First-principles data

PBE gives BaPbZr2O6 in Pmm2, #25 (+1.6% [001] uniaxial strain) an energy difference ΔE with respect to the unstrained lattice of 1.507 meV atom⁻¹ and a uniaxial tensile stress (negative in compression) of 1.766 GPa.
PET-OMAD-S (machine-learned potential) gives rutile GeO2 (+2.4% biaxial (001) strain at constant perpendicular cell length) an energy difference ΔE with respect to the unstrained lattice of 13.99 meV atom⁻¹ and a mean biaxial stress (tension positive) of 9.048 GPa.
PBE predicts that ordered SnS0.8Se0.2 in Immm, #71 (+2% biaxial (001) strain at constant perpendicular cell length) has an energy difference ΔE with respect to the unstrained lattice of 7.378 meV atom⁻¹ and a mean biaxial stress (tension positive) of 2.269 GPa.
PBEsol predicts that Sr3HfTi2O9 in P-3m1, #164 ((0001)-plane biaxial strain: -1.5%) has an energy difference ΔE with respect to the unstrained lattice of 6.420 meV atom⁻¹ and a mean biaxial stress (tension positive) of -5.350 GPa.
PET-OMAD-S (machine-learned potential) predicts that alpha-GaN (+1% [0001] uniaxial strain) has an energy difference ΔE with respect to the unstrained lattice of 1.199 meV atom⁻¹ and a uniaxial tensile stress (negative in compression) of 3.319 GPa.
PET-OMat-S (machine-learned potential) predicts that Al4HfZrC5 in R3m, #160 ((0001)-plane biaxial strain: +1.2%) has an energy difference ΔE with respect to the unstrained lattice of 4.744 meV atom⁻¹ and a mean biaxial stress (tension positive) of 5.132 GPa.
MACE-MPA-0 (machine-learned potential) predicts that BaMnSb2 in I4/mmm, #139 ((001)-plane biaxial strain: +1%) has an energy difference ΔE with respect to the unstrained lattice of 1.161 meV atom⁻¹ and a mean biaxial stress (tension positive) of 0.589 GPa.
PET-MAD-S 1.6 (machine-learned potential) gives MoWN2 in P-6m2 (+1.6% biaxial strain in the (10-10) plane) an energy difference ΔE with respect to the unstrained lattice of 8.536 meV atom⁻¹ and a mean biaxial stress (tension positive) of 8.676 GPa.
GFN1-xTB (tight binding) predicts that Ge5Sn in P2/m, #10 ((001)-plane biaxial strain: +1.2%) has an energy difference ΔE with respect to the unstrained lattice of 2.477 meV atom⁻¹ and a mean biaxial stress (tension positive) of 1.329 GPa.
SevenNet-0 (machine-learned potential) predicts that Mg3CdZn4O8 in Pm, #6 (+2.4% biaxial (001) strain at constant perpendicular cell length) has an energy difference ΔE with respect to the unstrained lattice of 11.74 meV atom⁻¹ and a mean biaxial stress (tension positive) of 5.803 GPa.
PET-OMat-S (machine-learned potential) gives CdZnTe2 in R3m (-3.6% biaxial strain in the (0001) plane, other dimensions held) an energy difference ΔE with respect to the unstrained lattice of 25.57 meV atom⁻¹ and a mean biaxial stress (tension positive) of -3.732 GPa.
PET-OMat-S (machine-learned potential) predicts that MgSc2Ga2 in P4/mbm, #127 ((001)-plane biaxial strain: +1.5%) (remark: doubtful: it relaxed to a cell whose proportions differ from the given one's by over 8%) has an energy difference ΔE with respect to the unstrained lattice of 2.208 meV atom⁻¹ and a mean biaxial stress (tension positive) of 1.159 GPa.